Simulation summary

1. SrYb2SbBr3 [P4/mmm]: r2SCAN+rVV10 shifted to the HSE06 gap real part of the refractive index at 589 nm with the electric field perpendicular to c 2.40, refractive index at 589 nm for light polarized along c 2.46
2. Sr₂(HF)₂(HF₂)₂(PF₆)F [P4₁22]: r2SCAN shifted to the HSE06 gap real part of the refractive index at 589 nm with the electric field perpendicular to c 1.37, refractive index at 589 nm for light polarized along c 1.39
3. brenkite (Ca₂(CO₃)F₂): r2SCAN shifted to the HSE06 gap real part of the refractive index for E ∥ a at 589 nm 1.63, nb(589 nm) 1.65, refractive index at 589 nm for light polarized along c 1.55 [measured: refractive index 1.593 (brenkite, at 589 nm, greatest principal value), refractive index 1.59 (brenkite, at 589 nm, middle principal value)]
4. tetragonal Na₂CoP₂O₇: r2SCAN+U shifted to the HSE06 gap real part of the refractive index at 589 nm with the electric field perpendicular to c 1.59, refractive index at 589 nm for light polarized along c 1.58
5. Hg₂SiF₆ [P1̄]: r2SCAN+rVV10 shifted to the HSE06 gap principal refractive index at 589 nm (40° from a) 1.69, RI at 589 nm (vibration direction 52° from b) 1.71, RI at 589 nm (vibration direction 39° from b) 2.06
6. Rb₂PdCl₂F₄ [I4/mmm]: r2SCAN shifted to the HSE06 gap real part of the refractive index at 589 nm with the electric field perpendicular to c 1.74, refractive index at 589 nm for light polarized along c 2.18
7. Cs3RbV2O7 [C2/m]: r2SCAN shifted to the HSE06 gap n (λ = 589 nm, E at 38° to c) 1.76, nb(589 nm) 1.84, principal refractive index at 589 nm (25° from a) 1.85
8. TeSe2 [R-3m]: r2SCAN+rVV10 shifted to the HSE06 gap real part of the refractive index at 589 nm with the electric field perpendicular to c 5.72, refractive index at 589 nm for light polarized along c 5.38
9. Cu₄Ge₃SiO₁₂ [Pmm2]: r2SCAN+rVV10 shifted to the HSE06 gap real part of the refractive index for E ∥ a at 589 nm 1.97, nb(589 nm) 1.81, refractive index at 589 nm for light polarized along c 1.86
10. magnesium iron molybdenum oxide Mg₂FeMoO₆ [P1]: r2SCAN+U shifted to the HSE06 gap RI at 589 nm (vibration direction 46° from b) 1.80, n (λ = 589 nm, E at 42° to c) 2.18, principal refractive index at 589 nm (40° from a) 2.43
11. Bi₂ScS₄Br [C2/m]: r2SCAN shifted to the HSE06 gap+SOC n (λ = 589 nm, E at 12° to c) 3.39, principal refractive index at 589 nm (38° from a) 3.65, nb(589 nm) 3.78
12. EuZnIO₆ [P312]: r2SCAN shifted to the HSE06 gap real part of the refractive index at 589 nm with the electric field perpendicular to c 2.19, refractive index at 589 nm for light polarized along c 2.17
13. RaGa₂Sb₂O₇ [R32]: r2SCAN shifted to the HSE06 gap real part of the refractive index at 589 nm with the electric field perpendicular to c 1.90, refractive index at 589 nm for light polarized along c 1.82
14. radium strontium telluride RaSrTe₂ [R3̄m]: r2SCAN+rVV10 shifted to the HSE06 gap real part of the refractive index at 589 nm with the electric field perpendicular to c 2.48, refractive index at 589 nm for light polarized along c 2.50
15. CuCr(NH₃)₄O₄ [C2/c]: r2SCAN+rVV10 shifted to the HSE06 gap n (λ = 589 nm, E at 54° to c) 1.83, nb(589 nm) 1.87, principal refractive index at 589 nm (35° from a) 1.90
16. CsInSn2F8 [P-1]: r2SCAN shifted to the HSE06 gap principal refractive index at 589 nm (34° from a) 1.65, RI at 589 nm (vibration direction 48° from b) 1.70, n (λ = 589 nm, E at 37° to c) 1.71
17. C₁₀H₈CaO₁₁Zn [P2/c]: r2SCAN+rVV10 shifted to the HSE06 gap principal refractive index at 589 nm (55° from a) 1.63, n (λ = 589 nm, E at 30° to c) 1.84, nb(589 nm) 1.89
18. LiClF [P-1]: r2SCAN+rVV10 shifted to the HSE06 gap principal refractive index at 589 nm (30° from a) 1.45, RI at 589 nm (vibration direction 26° from b) 1.45, n (λ = 589 nm, E at 24° to c) 1.89
19. Y2Te3 [C2/c]: r2SCAN+rVV10 shifted to the HSE06 gap principal refractive index at 589 nm (28° from a) 3.63, nb(589 nm) 3.70, n (λ = 589 nm, E at 47° to c) 3.80
20. C₁₄H₁₁NO [P1̄]: r2SCAN+rVV10 shifted to the HSE06 gap n (λ = 589 nm, E at 38° to c) 1.64, RI at 589 nm (vibration direction 51° from b) 1.97, RI at 589 nm (vibration direction 48° from b) 2.03
21. C₁₁H₉N₅O [P2₁]: r2SCAN+rVV10 shifted to the HSE06 gap principal refractive index at 589 nm (25° from a) 1.73, nb(589 nm) 1.89, n (λ = 589 nm, E at 37° to c) 1.96
22. calcium silver phosphide CaAgP [P2₁/m]: r2SCAN shifted to the HSE06 gap nb(589 nm) 3.36, principal refractive index at 589 nm (23° from a) 4.02, n (λ = 589 nm, E at 23° to c) 4.20
23. CuScF5 [C2/c]: r2SCAN shifted to the HSE06 gap nb(589 nm) 1.47, n (λ = 589 nm, E at 28° to c) 1.51, principal refractive index at 589 nm (49° from a) 1.52
24. potassium calcium bismuth bromide KCaBiBr₆ [P3̄1c]: r2SCAN+rVV10 shifted to the HSE06 gap real part of the refractive index at 589 nm with the electric field perpendicular to c 2.00, refractive index at 589 nm for light polarized along c 1.98